Calculated properties

With r2SCAN+rVV10, we obtain for spinel Co3Se4 a density of 6.68 g cm⁻³, a formation energy with respect to competing phases of -21 meV/atom and a cohesive energy Ec of 4.03 eV per atom. Experiment gives Co3Se4 (Fd-3m) a density of 6.166 g/cm³ (bornhardtite, calculated from X-ray cell). Calculations on La2WN3 in Immm with r²SCAN yield a density of 8.77 g cm⁻³, a formation energy with respect to competing phases of 55 meV/atom, a cohesive energy Ec of 6.33 eV per atom and a density of states at the Fermi energy of 0.38 per eV per atom. With r²SCAN, we obtain for Zr4CN3 in R-3m a density of 7.05 g cm⁻³, a formation energy with respect to competing phases of 14 meV/atom, a cohesive energy Ec of 7.32 eV per atom and a density of states at the Fermi energy of 0.29 per eV per atom. With r²SCAN, we obtain for Hg2La in P6/mmm, no. 191 a density of 11.26 g cm⁻³, a formation energy with respect to competing phases of -23 meV/atom, a cohesive energy Ec of 2.20 eV per atom and a density of states at the Fermi energy of 0.70 per eV per atom.